Calculated properties

crystal  space group  theory  permittivity at 633 nm (ε1)  permittivity at 633 nm (ε2)
Sc3RuGa3  C2/m  r2SCAN  -1.2  17
ZrAgAuZn  F-43m  r2SCAN  -0.54  13
Sc3Nb  I4/mmm  r2SCAN  -5.7  17
RhPd2AgIn4  R-3m, no. 166  r2SCAN  -4.9  12
Hf7Co2As2  Imm2  r2SCAN  5.9  18
ZrPd5Sb  P4/mmm, no. 123  r2SCAN  8.6  32
Mn5Ru3  Cmmm, no. 65  r2SCAN  3.8  35
La2Ni4ZnSb3  P-4m2, no. 115  r2SCAN  2.7  13
LaYAgIn  F-43m  r2SCAN  1.0  16
IrPt2Cu  Cmmm, no. 65  r2SCAN  -19  22
Pd3Ag3Au2  Pmmm, no. 47  r2SCAN  -6.8  15
EuPaP2  R-3m, no. 166  r2SCAN  12  8.1
TaNb3N  P2/m  r2SCAN  -1.5  25
FeNiGaAl  Pmmm, no. 47  r2SCAN  -5.2  20
Mg2Hf2Zr  I4/mmm, no. 139  r2SCAN  -8.7  23
Y6Al2ON  Fm-3m, no. 225  r2SCAN  -0.37  33
ZrRh4Zn2Ga  P4/mmm, no. 123  r2SCAN  9.7  19
IrAgZn2  P4/mmm, no. 123  r2SCAN  0.52  16
Ba3ZnFe2O9  P-3m1, no. 164  r²SCAN+U  3.0  4.4
Sr2In2Sn  C2/m, no. 12  r2SCAN  3.0  20
Hf2Pt9Ag  P4/mmm, no. 123  r2SCAN  11  37
Sc4NiPd3  P4/mmm, no. 123  r2SCAN  -3.7  7.0
BaRh2Sn  P63/mmc, no. 194  r2SCAN  0.19  12
Sc3Pt3CuGe2  P-62m, no. 189  r2SCAN  4.5  13
GdAuAl4Ge2  R-3m, no. 166  r2SCAN  13  18
CaHfZn  P4/nmm  r2SCAN  -5.6  13
Ag6GaSb  P4/mmm, no. 123  r2SCAN  -11  11
ZrNbP  Pnma, no. 62  r2SCAN  3.6  24
CsInGe  P4/nmm, no. 129  r2SCAN  10  26
BaRhIn2  Cmcm, no. 63  r2SCAN  -3.0  14
Y4RhIn  F-43m, no. 216  r2SCAN  5.6  16
MnCo3  Pmmn, no. 59  r2SCAN  -5.1  25